Calculated properties

With r2SCAN+rVV10 shifted to the HSE06 gap, we obtain for AlSCl (#12) a direct absorption onset at α = 1 μm⁻¹ of 5.42 eV, a calculated energy difference ΔE (absorption onset minus band gap) of 0.53 eV, a direct absorption onset at α = 10 μm⁻¹ of 6.19 eV, a direct-transition absorption coefficient α(589 nm) of 0.00 per μm and an ideal solar cell efficiency for a 0.5 μm thick absorber with direct absorption only of 0.0 %. Calculations on Mn(SO<sub>2</sub>)<sub>2</sub>(AsF<sub>6</sub>)<sub>2</sub> (#43) with r2SCAN+U shifted to the HSE06 gap yield a direct absorption onset at α = 1 μm⁻¹ of 4.36 eV, a calculated energy difference ΔE (absorption onset minus band gap) of 0.07 eV, a direct absorption onset at α = 10 μm⁻¹ of 5.42 eV, a direct-transition absorption coefficient α(589 nm) of 0.00 per μm and an ideal solar cell efficiency for a 0.5 μm thick absorber with direct absorption only of 0.0 %. With r2SCAN shifted to the HSE06 gap, we obtain for Al<sub>3</sub>O<sub>3</sub>(PO<sub>4</sub>) (#160) a direct absorption onset at α = 1 μm⁻¹ of 7.81 eV, a calculated energy difference ΔE (absorption onset minus band gap) of 0.40 eV, a direct absorption onset at α = 10 μm⁻¹ of 8.78 eV, a direct-transition absorption coefficient α(589 nm) of 0.00 per μm and an ideal solar cell efficiency for a 0.5 μm thick absorber with direct absorption only of 0.0 %. Calculations on K<sub>3</sub>Na(SeO<sub>3</sub>)<sub>2</sub> (#164) with r2SCAN shifted to the HSE06 gap yield a direct absorption onset at α = 1 μm⁻¹ of 5.76 eV, a calculated energy difference ΔE (absorption onset minus band gap) of 0.20 eV, a direct absorption onset at α = 10 μm⁻¹ of 5.85 eV, a direct-transition absorption coefficient α(589 nm) of 0.00 per μm and an ideal solar cell efficiency for a 0.5 μm thick absorber with direct absorption only of 0.0 %. Calculations on Li<sub>2</sub>TlAsBr<sub>6</sub> (#148) with r2SCAN shifted to the HSE06 gap with spin–orbit coupling yield a direct absorption onset at α = 1 μm⁻¹ of 2.82 eV, a calculated energy difference ΔE (absorption onset minus band gap) of 0.08 eV, a direct absorption onset at α = 10 μm⁻¹ of 3.30 eV, a direct-transition absorption coefficient α(589 nm) of 0.00 per μm and an ideal solar cell efficiency for a 0.5 μm thick absorber with direct absorption only of 6.7 %. With r2SCAN shifted to the HSE06 gap, we obtain for La(SO<sub>4</sub>)(OH) (#14) a direct absorption onset at α = 1 μm⁻¹ of 7.57 eV, a calculated energy difference ΔE (absorption onset minus band gap) of 0.31 eV, a direct absorption onset at α = 10 μm⁻¹ of 7.80 eV, a direct-transition absorption coefficient α(589 nm) of 0.00 per μm and an ideal solar cell efficiency for a 0.5 μm thick absorber with direct absorption only of 0.0 %. Calculations on K<sub>2</sub>HgBr<sub>2</sub>Cl<sub>2</sub> (#55) with r2SCAN+rVV10 shifted to the HSE06 gap yield a direct absorption onset at α = 1 μm⁻¹ of 3.81 eV, a calculated energy difference ΔE (absorption onset minus band gap) of 0.53 eV, a direct absorption onset at α = 10 μm⁻¹ of 4.06 eV, a direct-transition absorption coefficient α(589 nm) of 0.00 per μm and an ideal solar cell efficiency for a 0.5 μm thick absorber with direct absorption only of 0.6 %. Calculations on Cs4U2V2O13 (Pmmn) with r2SCAN shifted to the HSE06 gap with spin–orbit coupling yield a direct absorption onset at α = 1 μm⁻¹ of 3.79 eV, a calculated energy difference ΔE (absorption onset minus band gap) of 0.36 eV, a direct absorption onset at α = 10 μm⁻¹ of 4.73 eV, a direct-transition absorption coefficient α(589 nm) of 0.00 per μm and an ideal solar cell efficiency for a 0.5 μm thick absorber with direct absorption only of 0.4 %.